Q: What does SevenNet-l3i5 (machine-learned potential) give for CuNb2C MAX phase?
A: The enthalpy of formation is -0.25 eV atom⁻¹.

Q: What does PET-OMAD-S (machine-learned potential) give for Mg2SeTe (R-3m)?
A: The V/N is 22.9 A^3/atom.

Q: What does r2SCAN-L give for MgCd3Se3Te (P3m1)?
A: The calculated lowest direct bandgap is 1.054 eV.

Q: What does DFT-r2SCAN give for HgZn2O3 (R-3m) (remark: without LO-TO splitting)?
A: The ω_max(Γ) is 673 cm⁻¹.

Task: estimate the BLYP result for TiNbTaN3 (Cm).
Answer: density of states N(E) averaged over approximately EF ± 0.2 eV 0.527 states/eV per atom

Task: estimate the SevenNet-0 (machine-learned potential) result for AlCu2Ti (F-43m) (in the TiCu2Ga lattice) (remark: without LO-TO splitting).
Answer: ω_max(Γ) 279 cm⁻¹

Q: What does DFT-PBEsol give for KGeH3 (P21/m)?
A: The electron band mass is 0.80 m_0.

Task: estimate the DFT (LDA) result for scandium orthoaluminate (ScAlO3) (Pm-3m).
Answer: enthalpy of formation -3.25 eV atom⁻¹

Q: What does evGW@r2SCAN give for GeSi2 (P-3m1)?
A: The calculated lowest direct bandgap is 2.064 eV.

Task: estimate the DFT-HSE06 result for FrAu2CuS2 (C2/m).
Answer: calculated lowest direct bandgap 2.756 eV

Task: estimate the DFT-r2SCAN result for AlCuNi (Imma).
Answer: lowest ω_opt(Γ) (< 0 if imaginary) -105.4 cm⁻¹

Task: estimate the SCAN result for InAlAsSb (P-4m2).
Answer: calculated lowest direct bandgap 0.406 eV